DFT results

* W2CoB (space group Cmcm): r²SCAN formation energy per atom 0.05 eV atom⁻¹
* orthorhombic Rb2CuP (space group Cmcm): HSE calculated energy gap 1.90 eV
* Co3Ni4Sn (space group Fmmm), double counting: fixed, kelvin: 600: PBEsol+DMFT at 600 K with a fixed double counting magnetic-ion contribution to the states at the poorer edge of the DMFT gap (0 if there is no gap or a wide band sets it) 0.0 %, mean persistent Co moment (DMFT) 1.1 μB
* CoTiSb2O6 (space group I-42d): r2SCAN+U ρ 4.78 g cm⁻³, signed distance to the hull of all other phases (positive above) 73 meV atom⁻¹
* YAu2Zn (space group Fm-3m): r²SCAN ρ 11.68 g cm⁻³, atomization energy per atom 3.76 eV atom⁻¹, electronic DOS g(EF) 0.47 per eV per atom
* CaC6 (space group R-3m): r²SCAN cell volume per atom 10.3 Å³/atom
* orthorhombic BaSrPtH6 (space group Pbam): r²SCAN ρ 5.94 g cm⁻³, signed distance to the hull of all other phases (positive above) 8 meV atom⁻¹, atomization energy per atom 3.28 eV atom⁻¹
* Ti6SnBSb (space group P-6), no spin: r²SCAN cell volume per atom 16.7 Å³/atom